tetragonal MgHg2Cd2Se5 [#119], V_Cd by r2SCAN+rVV10 with HSE06 band edges → unpaired electrons (charge +2) 0.00, unpaired electrons (charge -1) 1, unpaired electrons (charge -2) 0.00
monoclinic Na3Cd2AsO6 [#12], vanadium-on-cadmium substitution by r2SCAN with HSE06 band edges → unpaired electrons (charge +2) 1, unpaired electrons (charge +1) 2, unpaired electrons (charge 0) 1